Computed values

AgCuHgGeTe4 [Ama2] | DFT (r2SCAN) | cell volume per atom 30.6 Å³ per atom
wolframite-type NiMoO4, uud state | N12-SX | net spin moment 0.11 μ_B/atom
NaNCO [R3m], +1.2% biaxial strain in the (0001) plane | GW (G0W0 from PBE) | computed band gap E_g 7.61 eV
K2CdTiO4 [I-4] | RPA@r2SCAN | heat of formation -2.22 eV per atom
1T-MoS2, at p = 4 GPa | HSE06+D3(BJ) | computed band gap E_g 0.00 eV
ordered AlP0.5As0.5 [P4/mmm] | hybrid DFT (HSE06) | computed band gap E_g 0.00 eV
FeAu2Ag6 [C2/m] | hybrid DFT (HSE06) | computed band gap E_g 0.00 eV
C8H14O6Se2 [P-1] | DFT (LDA) | electron effective mass m* 1.79 m0
ordered In0.6Al0.4Sb0.8As0.2 [Imm2] | mBEEF | heat of formation -0.25 eV per atom
ordered Cs2Cd0.5Zn0.5Ge [C2/m] | MACE-MPA-0 (machine-learned potential) | cell volume per atom 41.2 Å³ per atom
Sc2NiAl4Ge2 [I4/mmm] | DFT-PBEsol | cell volume per atom 16.7 Å³ per atom
ordered Sc2Sn0.5Si0.5S [I-4m2] | SevenNet-0 (machine-learned potential) | heat of formation -1.24 eV per atom
Pt4Cd3Al [I4/mmm] | optPBE-vdW (remark: doubtful) | Poisson's ratio (Hill) 0.350 | polycrystalline longitudinal elastic wave velocity v_l 3.888 km/s
UBi [Fm-3m] | DFT-PBEsol | mean density of states in a window of roughly ±0.2 eV centred on E_F 4.034 states/eV per atom | average Fermi velocity 0.763 10⁵ m/s | spin polarization ratio near the Fermi energy 90.86 % | maximum spin magnetic moment on a single atom 2.409 μB | C11 174.1 GPa | C12 22.36 GPa; vs observed: ordered moment 3 μB (for U, neutron diffraction)
RuTiTaO6 [P42nm], -0.5% equibiaxial strain in (001) | DFT (r2SCAN) | net spin moment 0.11 μ_B/atom
Li2YbYF8 [I-4] | hybrid DFT (HSE06) (remark: 4f levels left out) | computed direct gap E_g,dir 10.34 eV
ordered FeTe0.5Se0.5S [Pm], at p = 12 GPa | PBEsol+DMFT | long-time d-shell moment in the paramagnet (maximum over sites) 0.053 μB | largest instantaneous d-shell magnetic moment 1.529 μB
Y3Ru2In [P4/mmm] | PET-MAD-S 1.6 (machine-learned potential) | C44 43.14 GPa | Poisson's ratio (Hill) 0.273 | polycrystalline longitudinal elastic wave velocity v_l 4.445 km/s | S-wave velocity of the polycrystalline material 2.486 km/s | θ_D from elastic constants 295.2 K
Ag2Sn [Cmcm] | LDA (VWN) | computed band gap E_g 0.00 eV
Mn4NiGa5 [P4/mmm], using the Mn4NiAl5 cell parameters | v2-sregTM | net spin moment 0.99 μ_B/atom
alpha-As2Te3 [C2/m], +1.5% shear strain between [001] and [010] | r2SCAN+rVV10 | computed direct gap E_g,dir 0.622 eV; vs observed: unstrained As2Te3 (monoclinic, C2/m): band gap 1.0 eV (0 K)
Sc3Hf2TaIr6 [Cmmm] | optB88-vdW (remark: doubtful: it includes the strain energy of another functional's geometry) | heat of formation -0.95 eV per atom
Hf2Ni2Au [P4/mbm] | hybrid DFT (HSE06) (remark: doubtful: it includes the strain energy of another functional's geometry) | heat of formation -0.57 eV per atom
PbZnTe2 [P3m1] | DFT (LDA) | heat of formation -0.15 eV per atom
Sc3FeGa3Ge2 [P-62m] | optB88-vdW | computed band gap E_g 0.00 eV
Al4CO4 [Cmc21], +2.25% [010]/[100] shear strain | evGW0@r2SCAN | computed direct gap E_g,dir 6.496 eV | median optical transition energy E_med 12.04 eV
SrIr2Si2 [I4/mmm], +1.5% uniaxial strain parallel to [100] | DFT-PBEsol | mean density of states in a window of roughly ±0.2 eV centred on E_F 0.275 states/eV per atom | E(ε) − E(0) 2.824 meV/atom | uniaxial stress σ (positive in tension) 3.489 GPa
PtPd2Al [P4/mmm] | hybrid DFT (HSE06) (remark: doubtful: it includes the strain energy of another functional's geometry) | heat of formation -0.78 eV per atom
Ba2CuNi3P8 [P-4m2], -3.6% uniaxial strain parallel to [110] | hybrid DFT (HSE06) | computed band gap E_g 0.00 eV
In2Ga4PSb5 [P3m1] | r2SCAN+D4 | 589 nm reflectivity 39.21 % | index of refraction at 589 nm 4.215 | extinction coefficient k at 589 nm 0.736 | index of refraction at 193 nm 0.920 | extinction coefficient k at 193 nm 2.385
CdHg3Zn3Te7 [R3m], +2.4% equibiaxial strain in (0001) | DFT-PBEsol | cell volume per atom 32.6 Å³ per atom
Y4Co3Zn [Pmm2] | DFT-PBEsol | unit cell dimension a 3.964 Å | b lattice parameter 3.968 Å | length of lattice vector c 10.26 Å | volumetric mass density 6.152 g cm⁻³ | ⟨d_NN⟩ 2.593 Å | minimum first-shell distance around Y 2.767 Å